- AlN, Ge-vacancy pair (GeAl–VN), lowest-energy structure taken separately for each charge: DD-r2SCAN (remark: not checked against measurements) lowest principal value of the elastic dipole (positive if it expands the crystal) (charge +2, Fermi level at the valence band top) -6.0 eV, middle principal value of the elastic dipole (positive if it expands the crystal) (charge +2, Fermi level at the valence band top) -3.4 eV, highest principal value of the elastic dipole (positive if it expands the crystal) (charge +2, Fermi level at the valence band top) 14.5 eV
- NiSi in No. 62, one P atom captured by the Si monovacancy, P coordination: 6 Ni + 2 Si, vacancy E_f included, P ref.: PH3 with H2 evolved, Si ref.: pure element: RPBE on rescaled r2SCAN geometries (remark: not checked against measurements) solution energy (without zero-point energy) 0.39 eV, solution energy (with zero-point energy from r2SCAN) 0.22 eV
- the aqueous cleavage of the Si-F bond of Si(OSiH3)3-F (a cluster model of fluorinated SiO2) by HO2⁻ (keeping its O-O bond), 3 further explicit waters, etchant at 1 mol/L, associative path: r2SCAN-D4/SMD//B3LYP-D4 (remark: this method missed its lab check) Gibbs energy barrier at 25 °C (largest rise from the reactants or any minimum reached first) 30.8 kJ/mol, log10 of the Eyring rate per bond in s⁻¹ (25 °C, 1 mol/L of etchant) 7.4
- clean Cu(111), C atom (bonded to H and 2 C; one of 4 alike) of intact adsorbed benzotriazole, at a coverage of 1.14/nm²: r2SCAN ΔSCF on r2SCAN+rVV10 geometries (remark: not checked against measurements) core-level C 1s binding-energy shift (relative to C bonded to H and 2 C in gaseous benzotriazole, 1.38 and 1.40 Å from its heavy neighbours, after adding the adsorbate-free surface's work function) -1.20 eV, initial-state part of the C 1s shift (relative to C bonded to H and 2 C in gaseous benzotriazole, 1.38 and 1.40 Å from its heavy neighbours, after adding the adsorbate-free surface's work function) 1.54 eV, final-state (screening) part of the C 1s shift (relative to C bonded to H and 2 C in gaseous benzotriazole, 1.38 and 1.40 Å from its heavy neighbours, after adding the adsorbate-free surface's work function) -2.74 eV
- Ti in No. 194, B–vacancy complex, B–Ti coordination number 12, vacancy formation term included, B chemical potential of α-rhombohedral boron: r²SCAN (remark: not checked against measurements) solution energy (without zero-point energy) 0.85 eV
- wurtzite AlN with Y on 25% of the cation sites, with the dopants filling whole columns along c, stress-free, Al36Y12N48 cell, single domain: r2SCAN+rVV10 (remark: not checked against measurements) elastic constant C11 278 GPa, elastic constant C12 137 GPa, elastic constant C13 106 GPa, elastic constant C33 285 GPa, elastic constant C44 89 GPa
- cleavage of hydrogen from surface-bound AlHF, with AlF and H both staying adsorbed, on Al3Ta(110) terminated by aluminum: harmonic transition-state theory on rev-vdW-DF2 (remark: this method missed its lab check on barriers; the saddle has no imaginary mode on a rigid slab) log10 of the forward rate constant in s⁻¹ (200 °C) 6.4, log10 of the forward rate constant in s⁻¹ (300 °C) 7.8, log10 of the forward rate constant in s⁻¹ (400 °C) 8.8, log10 of the backward rate constant in s⁻¹ (300 °C, per site at unit coverages) 13.1
- rhombohedral LiNbO3 in No. 161, W interstitial (W_i): r2SCAN with HSE06 band edges (remark: a lower state may be missing; spin-orbit coupling matters here, and is left out; less sure for a partly filled d or f shell; an unsure finite-size correction; the host's gap is unsure; the guest may have taken a host atom's site) transition level above valence band (+6/+5) 3.23 eV, transition level below conduction band (+6/+5) 1.80 eV, transition level above valence band (+5/+2) 3.62 eV, transition level below conduction band (+5/+2) 1.41 eV
- gas-phase reaction Al(CH3)3 + Si(OCH3)(OSiH3)3 → Al(OSi(OSiH3)3)(CH3)2 + C2H6, second reactant: a molecular model of a methoxy group; surface modeled: silica: ωB97M-V//ωB97X-D3(BJ) (remark: not checked against measurements) activation enthalpy at 298 K (from separated reactants, singlet path) 163.7 kJ/mol
- wurtzite-type ZnO containing Ti at 4.17% of cation sites and charge-balancing cation vacancies at 4.17% of cation sites, stress-free, Zn44Ti2O48 SQS supercell, one configuration: HSE (remark: the same calculation in r2SCAN+rVV10 missed its lab check) optical permittivity perpendicular to c 3.65, optical permittivity along c 3.70
- gaseous Ni(CO)2(CNMe), name: dicarbonyl(methyl isocyanide)nickel: r2SCAN-D4//ωB97X-D3(BJ) (remark: not checked against measurements) vertical electron affinity 0.49 eV, adiabatic electron affinity 0.97 eV, anion vertical detachment energy 1.41 eV
- near-interfacial V_O in an amorphous Al2O3/In3GaZn2O8 bilayer, both layers amorphous, 2.2 Å into the amorphous Al2O3 from interface 1, total charge +2, reaction: H in the O vacancy + H on a nearby anion → the vacancy + H2: r²SCAN (remark: one path at one site in one model; the reactants have a lower arrangement; only H's modes are counted, with one too many at the saddle; not checked against measurements) zero-point correction to the forward barrier (with hydrogen) -0.099 eV, zero-point correction to the forward barrier (with deuterium) -0.070 eV, zero-point correction to the reverse barrier (with hydrogen) -0.012 eV, zero-point correction to the reverse barrier (with deuterium) -0.008 eV, zero-point correction to the reaction energy (with hydrogen) -0.087 eV, zero-point correction to the reaction energy (with deuterium) -0.062 eV
- monoclinic ZrO2 in No. 14, H-O pair (H_i–O_i), O site (3 × Zr, 2.05–2.16 Å), q = +1: r²SCAN (remark: such values missed their lab check) initial-state O 1s binding-energy shift from the perfect crystal (one atom 3.3 Å from the defect's centre) 0.11 eV, initial-state O 1s binding-energy shift from the perfect crystal (one atom 3.5 Å from the defect's centre) 0.24 eV, initial-state O 1s binding-energy shift from the perfect crystal (one atom 3.9 Å from the defect's centre, the lower in value of 2 sorts there) 0.02 eV, initial-state O 1s binding-energy shift from the perfect crystal (one atom 3.9 Å from the defect's centre, the higher in value of 2 sorts there) 0.16 eV, initial-state O 1s binding-energy shift from the perfect crystal (one atom 4.4 Å from the defect's centre) 0.32 eV
- reaction Ir(Me-amd)(CO)* → Ir(Me-amd)* + CO* on Ir(111), Me-amd: N,N'-dimethylacetamidinate: RPBE//rev-vdW-DF2 (remark: the top lies below the separated reactants or products) activation barrier from the adsorbed reactant -0.01 eV
- bare C54-TiSi2(001), reaction [C2H5O]* + MoO2Cl2 → Cl* + [C2H5O]MoO2Cl at a full inhibitor layer of ethanol (bound by EtOH → C2H5O* + H*; 5.1 per nm²), 1.57 nm² cell, gas at 10 Pa: transition-state theory on rev-vdW-DF2//r2SCAN+rVV10 (remark: not checked against measurements; from a constrained structure, not a true saddle; other bonds change too; the slab has a lower form; the top may be a constrained point on the way into the layer; with estimated vibrations) log10 of the reverse rate constant in s⁻¹ (400 °C) 8.8
- gas-phase dissociation ZrCl3(NHMe)⁺ → ZrCl3⁺ + NHMe: ωB97M-V//ωB97X-D3(BJ) (remark: not checked against measurements) dissociation energy at 0 K 2.88 eV
- hydroxylated α-Al2O3(0001) (15.3 bridging OH/nm²), surface O atom (bonded to H and 2 Al, and to Hf of the adsorbate; donating an H bond to O; level with the adsorbate-free surface's top heavy atom) beside the adsorbed product of the step O-H* + O-HfCl3* → (O)2HfCl2* + HCl (earlier: HfCl4 binds at O-H and loses Cl as HCl), at a coverage of 0.73/nm²: HSE06 ΔSCF on r2SCAN+rVV10 geometries (remark: its lab check passed, but had no case like this; the product may have lower forms) core-level O 1s binding energy (from the vacuum level of the adsorbate-free surface, calibrated to one measured line) 535.61 eV, core-level O 1s binding-energy shift (relative to the substrate's own line) 1.45 eV
- gas-phase dissociative electron attachment e⁻ + Ti(C5Me5) → Ti + C5Me5⁻: B2GP-PLYP-D3(BJ)//ωB97X-D3(BJ) (remark: not checked against measurements; a ground state's spin is unsure) thermochemical threshold energy at 0 K 2.00 eV
- the gas-phase oxidative addition RhCl(PF3) + HCl → RhHCl2(PF3): PBE0-D3(BJ)//ωB97X-D3(BJ) (remark: the same calculation in ωB97M-V missed its lab check on activation energies) activation enthalpy at 298 K (from separated reactants, triplet path) 17.8 kJ/mol
- ZnInGaO4 in No. 160, Fe dopant on an In site (FeIn), ordered model, charge state 0, 5 unpaired spins, defect density 1e20 cm^-3, relaxation time approximation at 300 K: r2SCAN + T-matrix and Boltzmann transport (remark: this method missed its lab check; leaves out scattering by the defect's spin or reorientation; the real, disordered material conducts heat much less well) phonon frequency (below which 50% of the heat is carried) 1.7 THz, phonon mean free path (below which 50% of the heat is carried) 190 nm
- (101) surface of α-cristobalite SiO2 with 4.9 Q³ silanols/nm², band of the Si-O stretch of OH bonded to Si (mixed with the motion of the slab's own bonds; one mode per cell) at the reacting site after the step O-HfCl3* + NH3 → O-HfCl2(NH2)* + HCl (earlier: HfCl4 binds at O-H and loses Cl as HCl), lateral cell size 1.6 nm²: GGA-PBEsol (remark: not checked against measurements; the product may have lower forms; rough, from few k-points) infrared intensity (per cell, summed over both in-plane directions) 140 km/mol
- single Sn atom on suspended single-layer 1T-HfSe2 with one V_Se in the top face, adsorbed from above, 47-atom sheet supercell: HSE06+rVV10 on r2SCAN+rVV10 geometries (remark: the spin state depends on the k-mesh) highest filled level relative to the vacuum (on the atom's side) -4.97 eV, lowest empty level relative to the vacuum (on the atom's side) -4.71 eV
- ferroelectric orthorhombic HfO2, H interstitial (H_i), lowest-energy structure taken separately for each charge: HSE (remark: not checked against measurements) relaxation volume (charge -1, Fermi level at the valence band top) 3.2 Å³, relaxation volume (charge -1, Fermi level at the conduction band bottom) 1.8 Å³, slope of the formation energy with tensile biaxial strain in the (001) plane (charge -1, Fermi level at the valence band top) -28 meV/%, slope of the formation energy with tensile strain under uniaxial stress along [100] (charge -1, Fermi level at the valence band top) 35 meV/%
- Sc-doped rocksalt GaN with 37.5% of the cation sites substituted, stress-free, Ga30Sc18N48 SQS supercell, one configuration: GGA-PBEsol lattice constant a 4.326 Å
- the gas-phase dissociation ZnCl2(NCMe) → ZnCl2 + MeCN, NCMe: acetonitrile: PBE0-D3(BJ)//ωB97X-D3(BJ) (remark: not checked against measurements) bond dissociation energy at 0 K 0.62 eV
- TaCl5 + H2O2 → Ta(OOH)Cl4 + HCl (gas-phase protonolysis): PBE0-D3(BJ)//ωB97X-D3(BJ) (remark: the same calculation in ωB97M-V missed its lab check on activation energies) activation enthalpy at 298 K (from separated reactants, singlet path) 9.0 kJ/mol
- a-Zr2Al2O7, reaction Al-O + H2O → Al-OH + H-O of one molecule with one Al-O bond, min. found across such bonds: rev-vdW-DF2 on r2SCAN+rVV10 geometries (remark: the same calculation in r2SCAN+rVV10 missed its lab check on reaction energies; a learned potential made the glass; the search is unsure in glasses with a metal; the attacked bond doesn't fully break) reaction energy (from the free gas and the empty glass, negative if favourable) -0.53 eV
- Si-N bond-breaking reaction in wet etching of silicon nitride (modeled as a Si(NH2)2F-NHSiH3 cluster) by aqueous HF2⁻ with NH4⁺, 3 extra explicit H2O, [preassociated etchant] = 1 M, associative mechanism: ωB97M-V/C-PCM//B3LYP-D4 (remark: this method missed its lab check) Gibbs energy of the product complex relative to the separated reactants (25 °C) -101.2 kJ/mol
- Al(100) surface carrying 0.8 adsorbed chlorine atoms per nm², with no termination before adsorption, reaction HCl(g) → Cl(surface) + 1/2 H2(g), lateral cell area of 1.27 nm²: r2SCAN+rVV10 (remark: this method missed its lab check) mean reaction energy (from zero up to this coverage) -1.25 eV
- the gas-phase reaction MoCpMe(CO)3 → MoMe(CO)3 + Cp: CCSD(T)//PBE0-D3(BJ) (remark: not checked against measurements) bond dissociation enthalpy at 298 K 438.8 kJ/mol
- aniline adsorbed on β-Si3N4(0001) with 6.0 OH and 6.0 NH per nm², molecular adsorption, coverage 0.67 nm⁻²: CCSD(T)-corrected RPA+rSE//r2SCAN+rVV10 (remark: not checked against measurements; the cluster correction is less sure than usual; the surface is metastable, as it has a lower form) adsorption energy (negative if bound) -0.66 eV
- bixbyite In2O3, Si-H pair (Si_In–H_i), charge +2, C1 symmetry, local vibrational mode: the 3rd highest of 7, a bend or wag of H across its bond to O: HSE06 at r2SCAN's lattice harmonic wavenumber 966 cm-1